DFT results

Task: estimate the r²SCAN with HSE06 band edges result for a Co-for-Y substitution in YAl3N4 (Cm, no. 8) (atomically ordered alloy) (remark: such peaks were too low in GaN; this method missed its lab check on levels).
Answer: emission peak if radiative (hole capture at charge -1) 1.83 eV

Task: estimate the r²SCAN with HSE06 band edges result for a Ni interstitial in tetragonal perovskite BaTiO3 (remark: the perfect host is probably unstable at 0 K; a lower state may be missing; such peaks were too low in GaN).
Answer: emission peak if radiative (electron capture at charge +3) 1.63 eV

Task: estimate the r²SCAN with HSE06 band edges + a polaron self-interaction correction result for a B-for-In substitution in bixbyite In2O3 (24d Wyckoff site with 6 oxygen neighbors, average site–O distance 2.19 Å) (remark: a charge may not be stable; such peaks were too low in GaN).
Answer: emission peak if radiative (electron capture at charge +1) 0.66 eV

Q: What does r²SCAN with HSE06 band edges give for a B-for-O substitution in bixbyite Sc2O3 (remark: an unsure finite-size correction; such peaks were too low in GaN)?
A: The emission peak if radiative (electron capture at charge +5) is 1.90 eV.